Calculated properties

We ran PBE on Sn₂SiGe₃ (Cm) and found that its average bond length from Si to its 4 closest atoms is 2.516 Å and its average bond length from Ge to its 4 closest atoms is 2.564 Å. We ran PBEsol on Sn2Ge5Si (Pm) and found that its average bond length from Si to its 4 closest atoms is 2.485 Å.